GaHgSeTe in P4/mmm was studied in PET-OMAD-S (machine-learned potential), where its minimum optical phonon frequency ω_min at the Γ point (imaginary modes negative) equals -72.52 cm-1.
Within SevenNet-l3i5 (machine-learned potential), Ga2O6PbZn in P-6m2 is found to have a minimum optical phonon frequency ω_min at the Γ point (imaginary modes negative) of -163.8 cm-1.
AsBe2K2Sb in P-6m2 was studied in DFT (PBEsol), where its minimum optical phonon frequency ω_min at the Γ point (imaginary modes negative) equals 53.03 cm-1.
BiBrTe in P6_3mc (using the BiTeCl cell parameters) was studied in rVV10, where its minimum optical phonon frequency ω_min at the Γ point (imaginary modes negative) equals 27.53 cm-1.
CsCl-type BrCs (biaxially strained by +1.2% in the (110) plane) was studied in PET-OMAD-S (machine-learned potential), where its minimum optical phonon frequency ω_min at the Γ point (imaginary modes negative) equals 59.09 cm-1.
Within DFT (PBE), In2NSb in P-4m2 is found to have a minimum optical phonon frequency ω_min at the Γ point (imaginary modes negative) of 56.44 cm-1.
N8Si3Zr3 in R3 was studied in PET-OMat-S (machine-learned potential), where its minimum optical phonon frequency ω_min at the Γ point (imaginary modes negative) equals 106.0 cm-1.
HgZnS2 in P3m1 was studied in Stillinger-Weber (force field), where its minimum optical phonon frequency ω_min at the Γ point (imaginary modes negative) equals 74.45 cm-1.
Within PET-MAD-S 1.6 (machine-learned potential), HfZrCN in P4/mmm is found to have a minimum optical phonon frequency ω_min at the Γ point (imaginary modes negative) of 164.6 cm-1.
orthorhombic H2NNa was studied in DFT (PBEsol), where its minimum optical phonon frequency ω_min at the Γ point (imaginary modes negative) equals -43.23 cm-1, its ε_∞ (isotropic average) equals 2.653 and its directionally averaged long-wavelength refractive index equals 1.629.
Within DFT (r2SCAN), a 2D sheet of MgO2Sn is found to have a minimum optical phonon frequency ω_min at the Γ point (imaginary modes negative) of 194.8 cm-1.
WMoO4 in P-6m2 was studied in PBE+D3(BJ), where its minimum optical phonon frequency ω_min at the Γ point (imaginary modes negative) equals 24.05 cm-1.